Calculations on ZrNbTc [I4mm, tetragonal] (elements: metals) with r²SCAN yield a minimum site-exchange energy of two unlike atoms of 0.25 eV.